Simulation summary

compound & space group & system & method & remark & result \\
\hline
wurtzite gallium nitride & - & Agᵢ center, charge +1 & DFT (r2SCAN) & - & Ga Bader charge averaged over 4 atoms located 3.3 Å from the center of the defect 1.60 e; N Bader charge averaged over 2 atoms located 3.5 Å from the center of the defect -1.59 e; Bader charge of one Ga atom 3.6 Å from the defect center 1.60 e \\
amorphous gallium zinc oxide with an atomic Ga:Zn ratio of 2:1 & - & Zn atom (bonded to 4 O at 1.91 to 2.09 Å) (the lower in coupling of 2 such), defect-free, quenched sample 3 & LAK on r²SCAN geometries & such values missed their lab check; a learned potential made the glass & ⁶⁷Zn NMR quadrupolar coupling parameter C_Q -25.0 MHz \\
polar orthorhombic hafnium oxide & Pca2₁, orthorhombic & Ti_Hf-Hᵢ pair, charge 0, spin 1/2, about C1 symmetry, nucleus: O with 1 Ti at 2.08 Å and 3 Hf at 2.12 to 2.22 Å, 2.08 Å from the atom with the most spin & hybrid DFT (HSE06) & the electron may be partly the host's own & isotropic ¹⁷O hyperfine constant A_iso 2.84 MHz; ¹⁷O anisotropic hfi parameter (A∥ − a)/2 -2.29 MHz; ¹⁷O quadrupolar coupling constant C_Q -1.09 MHz; quadrupolar asymmetry parameter η_Q 0.24; spin-up minus spin-down electron count in the atom's Voronoi cell 0.016 electrons; l = 1 component of the spin population in the atom's PAW sphere 0.002 electrons \\
hydroxylated α-cristobalite SiO₂(101) (single silanols, 4.9 OH/nm²) & - & C atom (in C12H33N4Ti; bonded to 3 H and N; one of 4 alike) of reacted Ti(NEtMe)4 (turned into C12H33N4Ti (with H from the slab, on O)), coverage 0.61 per nm² & HSE06 ΔSCF on r²SCAN+rVV10 geometries & not checked against measurements; other products may be lower & core-level C 1s binding-energy shift (relative to C bonded to 3 H and N in gaseous Ti(NEtMe)4, a mean over 4 such atoms) 0.02 eV \\
a free-standing (0001) film of 7 cation layers cut from α (corundum, R-3c) Al2O3 & - & indexed on a 4.8 × 4.8 × 13.0 Å cell, 2×2 cell, bare, doped with 2 Ca for Al and 1 O vacancy per 78 Å² cell, dopants in the middle layers & PBEsol on r²SCAN+rVV10 geometries & not checked against measurements; includes a lasting rearrangement of the host & solution energy (taking up rock-salt CaO and giving off corundum) 2.126 eV per Ca; size of the change in the vacuum-level discontinuity caused by doping 0.39 eV \\
zinc blende silicon carbide & - & Pt_Si center, 3C polytype, charge 0, spin 1, about Cs symmetry, nucleus: Pt with 4 C at 2.04 to 2.05 Å, part of the defect and with the most spin & hybrid DFT (HSE06) & transition-metal guests' couplings missed their lab check; the ground state is unsure; the orbital term is left out, and may be large & axial component (A_∥ − A_iso)/2 of the ¹⁹⁵Pt hyperfine tensor -84.5 MHz \\
baddeleyite (zirconia) & - & N_O-N_O pair, charge +3, spin 1/2, on the O site with 3 Zr at a mean 2.09 Å and the O site with 3 Zr at a mean 2.09 Å, about C1 symmetry, nucleus: N with 1 N at 1.18 Å and 3 Zr at 2.36 to 2.86 Å, part of the defect and with the most spin, mean of 2 alike & hybrid DFT (HSE06) & - & l = 1 component of the spin population in the atom's PAW sphere 0.239 electrons \\
O vacancy near the interface in ZrO₂/SiO₂/Si(001) & - & 3.7 Å into the amorphous ZrO2 from interface 3, the second interface of SiO2 with ZrO2, at a site bonded to 3 Zr & hybrid DFT (HSE06) & one site in one model; a metastable level; this method missed its lab check & energy of the +1/0 charge transition level above the valence-band maximum of silicon 0.57 eV; (+1/0) charge transition level below the CBM of Si 0.55 eV; (+1/0) charge transition level above the a-ZrO₂ VBM 3.81 eV; (+1/0) charge transition level below the CBM of amorphous ZrO₂ 1.25 eV; (+1/0) charge transition level above the a-SiO₂ VBM 4.42 eV; (+1/0) charge transition level below the CBM of amorphous SiO₂ 3.05 eV \\
B3-type AlN with cation-site occupancies of 16.7% Ga and 16.7% Gd & - & stress-free, one quasi-random Al32Ga8Gd8N48 cell & r²SCAN+rVV10 & - & Bader charge of Al (average) 2.48 e; Bader charge of Gd (average) 1.85 e; Bader charge of Ga (average) 1.59 e; Bader charge of N (average) -2.23 e \\
gaseous ZrI4 & - & name: zirconium tetraiodide & binary-encounter-Bethe (BEB) theory on G0W0 levels//ωB97X-D3(BJ) & not checked against measurements & k_ion (Maxwellian electrons, k_BT = 2 eV) 1.4e-15 m³/s; k_ion (Maxwellian electrons, k_BT = 3 eV) 1e-14 m³/s; k_ion (Maxwellian electrons, k_BT = 5 eV) 5.7e-14 m³/s; k_ion (Maxwellian electrons, k_BT = 10 eV) 2.4e-13 m³/s \\
SiF₄···(CH₃)₃CNH₂ precursor complex on the gas-phase protolysis pathway to SiF₃NHC(CH₃)₃ + HF & - & singlet & ωB97X-D3(BJ) & - & Si–F separation for the bond that undergoes scission in the reaction 1.61 angstrom; MBO(Si–F) for the bond broken during the reaction 1.06; H–N separation for the bond that undergoes scission in the reaction 1.02 angstrom; MBO(H–N) for the bond broken during the reaction 0.95; Si–N separation for the bond created by the reaction 2.08 angstrom; Mayer bond index of the Si-N bond that the reaction creates 0.62 \\
glassy Ga₂O₃ & - & O atom (bonded to 3 Ga; 3.61 Å from the defect) (the higher in shift of 2 such) at interstitial H (charge -1; as a hydroxyl; nearest metals Ga at 2.3 Å, Ga at 2.5 Å, Ga at 2.7 Å, Ga at 2.8 Å and Ga at 3.0 Å) & DFT (r2SCAN) & not checked against measurements; a learned potential made the glass; metals trap two of the electrons; includes a lasting rearrangement of the glass; without the cell's charged background, about 0.2 eV higher per unit of positive charge; with the core hole its sign may differ & initial-state O 1s core-level binding energy shift relative to the O average in the defect-free film -0.15 eV; initial-state ΔBE(O 1s) vs. the same atom without the defect 0.19 eV \\
α-Al₂O₃(0001) bearing 15.3 bridging OH per nm² (hydroxylated) & - & reaction O-H* + Zr(MeCp)2Me(OMe) → O-Zr(MeCp)2(OMe)* + CH4 (first ligand exchange), 1.37 nm² cell & r²SCAN+rVV10 & crowded by its periodic images & ZPE contribution to E_a (from the adsorbed state) -0.11 eV; ΔZPE (separated reactants → transition state) -0.09 eV \\
Mg_Ga complexed with Hf_Ga at the (213̄0) wall between 180° domains in wurtzite-structured GaN & - & an IDB* with a kink every 2½ cells, whose step moves those kinks, charge 0, defect at (0.333, 0.667, 0) and (-0.667, -0.333, 0) of the non-polar parent's cell, one defect per 87 Å² of wall & LDA on r²SCAN+rVV10 geometries & not checked against measurements & trapping energy of the defect at the domain wall, positive if attractive 0.140 eV; absolute value of the defect energy difference between the two domains 0.000 eV \\
B4 zinc oxide & - & Ga_Zn-N_O pair, charge 0, Cs symmetry, local vibrational mode: the highest of 4, mainly a stretch of Ga-N & DFT (r2SCAN) & - & KE(defect N)/KE(mode) 0.88; squared amplitude of the normalized mass-weighted eigenvector on a Ga atom 1.85 Å from the defect N 0.08; polar angle θ of the displacement relative to c (defect N) 73 deg \\
reaction Ru(EtCp)2* + O* → Ru(EtCp)* + cyclo[C(CH2CH3)(O)CHCHCHCH]* on Ru(0001) precovered with 7.5 O per nm² & - & 1.59 nm² cell & RPBE//rev-vdW-DF2 & the path may rise further; only an estimate, as no saddle converged & activation energy relative to the separately adsorbed reactants 1.91 eV \\